According to r2SCAN meta-GGA, cubic Mg<sub>3</sub>CdS<sub>4</sub> (magnesium cadmium sulfide) (P-43m) (-0.75% uniaxial strain parallel to [001]) has a cell volume per atom of 23.2 Å³ per atom.
According to r²SCAN+SOC, monoclinic Zn<sub>3</sub>Sn<sub>3</sub>Sb<sub>4</sub>P<sub>2</sub> (Cm) has an electronic density of states near the Fermi level (within about 0.4 eV) of 0.101 states/eV per atom.
According to DFT (PBEsol), AlBN2 (P-4m2) (at 2.5 GPa) has a frequency of the lowest Γ-point optical mode (negative values denote imaginary frequencies) of 423.9 1/cm, a mean κ<sub>lat</sub> (T = 300 K) of 128.7 W/mK, a lattice thermal conductivity perpendicular to the c axis at room temperature of 137.0 W/mK, a lattice thermal conductivity parallel to c (300 K) of 112.0 W/mK and an orientation-averaged phonon thermal conductivity at room temperature for isotopically pure material of 131.8 W/mK.
At the SevenNet-0 (machine-learned potential) level, VNi6Bi (P4/mmm) (-3% biaxial strain in the (001) plane) shows a strain-induced change in total energy of 18.38 meV atom⁻¹ and a mean in-plane stress σ<sub>∥</sub> (positive = tensile) of -8.870 GPa.